DFT results

r²SCANh gives orthorhombic Na₂CdS₂ in Ibam a volume per atom of 23.6 Å3/atom.
HSE06 hybrid DFT gives triclinic Ba₄TiSi₃O₁₂ in P1 a volume per atom of 16.6 Å3/atom.